Simulation summary

compound & space group & case & theory & remark & result \\
\hline
Rh & Fm-3m & solute Al on the (111) surface, unreconstructed, with the B step (close-packed, with a triangular microfacet), on the vicinal (332) surface with terraces 12.3 Å wide, one Al per 8.0 Å of step & r2SCAN+rVV10 on rescaled PBEsol geometries & this method missed its lab check; run without spin, though the metal is nearly magnetic & binding energy to the step (from its best terrace site to its best step site, positive if it gathers at steps) 0.19 eV; change in the step energy per length (on moving the Al from the terrace to the step) -24 meV/Å; log10 of the ratio of its best step site's occupancy to its best terrace site's (dilute Boltzmann estimate at 25 °C) 3.3; log10 of the ratio of its best step site's occupancy to its best terrace site's (dilute Boltzmann estimate at 200 °C) 2.1; log10 of the ratio of its best step site's occupancy to its best terrace site's (dilute Boltzmann estimate at 400 °C) 1.4 \\
W & Im-3m, #229 & ruthenium impurity atom on the (110) facet, unreconstructed, with the step along [1-11], on the vicinal (5 4 -1) surface with terraces 11.6 Å wide, one Ru per 8.2 Å of step & r2SCAN+rVV10 on rescaled PBEsol geometries & this method missed its lab check & binding energy to the step (from its best terrace site to its best step site, positive if it gathers at steps) 0.41 eV; change in the step energy per length (on moving the Ru from the terrace to the step) -50 meV/Å; log10 of the ratio of its best step site's occupancy to its best terrace site's (dilute Boltzmann estimate at 25 °C) 6.9; log10 of the ratio of its best step site's occupancy to its best terrace site's (dilute Boltzmann estimate at 200 °C) 4.4; log10 of the ratio of its best step site's occupancy to its best terrace site's (dilute Boltzmann estimate at 400 °C) 3.1 \\
Ru & P6_3/mmc, #194 & atomic sulfur adsorbed on the (0001) surface, unreconstructed, with the B step (close-packed, with a triangular microfacet), on the vicinal (01-19) surface with terraces 10.5 Å wide on average, between A and B steps in turn, one S per 8.1 Å of step & RPBE on rescaled PBEsol geometries & the same calculation in r2SCAN+rVV10 missed its lab check & binding energy to the step (from its best terrace site to its best step site, positive if it gathers at steps) 0.12 eV; change in the step energy per length (on moving the S from the terrace to the step) -14 meV/Å; log10 of the ratio of its best step site's occupancy to its best terrace site's (dilute Boltzmann estimate at 25 °C) 1.9; log10 of the ratio of its best step site's occupancy to its best terrace site's (dilute Boltzmann estimate at 200 °C) 1.2; log10 of the ratio of its best step site's occupancy to its best terrace site's (dilute Boltzmann estimate at 400 °C) 0.9 \\
Mo & Im-3m, #229 & zinc impurity atom on the (110) facet, unreconstructed, with the step along [1-11], on the vicinal (5 4 -1) surface with terraces 11.5 Å wide, one Zn per 8.1 Å of step & RPBE on rescaled PBEsol geometries & the same calculation in r2SCAN+rVV10 missed its lab check & binding energy to the step (from its best terrace site to its best step site, positive if it gathers at steps) 0.24 eV; change in the step energy per length (on moving the Zn from the terrace to the step) -29 meV/Å; log10 of the ratio of its best step site's occupancy to its best terrace site's (dilute Boltzmann estimate at 25 °C) 4.0; log10 of the ratio of its best step site's occupancy to its best terrace site's (dilute Boltzmann estimate at 200 °C) 2.5; log10 of the ratio of its best step site's occupancy to its best terrace site's (dilute Boltzmann estimate at 400 °C) 1.8 \\
Cu & Fm-3m, #225 & antimony impurity atom on the (111) facet, unreconstructed, with the B step (close-packed, with a triangular microfacet), on the vicinal (332) surface with terraces 11.7 Å wide, one Sb per 7.6 Å of step & RPBE on rescaled PBEsol geometries & the same calculation in r2SCAN+rVV10 missed its lab check; sensitive to the k-mesh & binding energy to the step (from its best terrace site to its best step site, positive if it gathers at steps) 0.38 eV; change in the step energy per length (on moving the Sb from the terrace to the step) -49 meV/Å; log10 of the ratio of its best step site's occupancy to its best terrace site's (dilute Boltzmann estimate at 25 °C) 6.4; log10 of the ratio of its best step site's occupancy to its best terrace site's (dilute Boltzmann estimate at 200 °C) 4.0; log10 of the ratio of its best step site's occupancy to its best terrace site's (dilute Boltzmann estimate at 400 °C) 2.8 \\